[GGA-PBEsol] As4Ca2MnPd3 [P-4m2], neutral antisite Pd on the As sublattice (site 2 of 3), 30-atom simulation cell: density of states within about 0.4 eV of the Fermi level = 0.483 states/eV per atom, spin polarisation near the Fermi level = 9.73 %, net spin moment of the cell = 10.15 μB, largest spin moment on one atom = 3.430 μB
[r2SCAN+SOC] CaRh2GaGe [I4mm], (100) surface, 6.2 Å film (remark: doubtful: it includes the strain energy of another functional's geometry): surface energy = 1.59 J/m²
[r²SCAN] Al2Ba3Sn2, thin film exposing the (100) face, about 11 Å thick, with cadmium in place of the outermost aluminum: work function = 3.11 eV
[r2SCAN+rVV10] Br4InOW [P-1]: theoretical band gap = 0.00 eV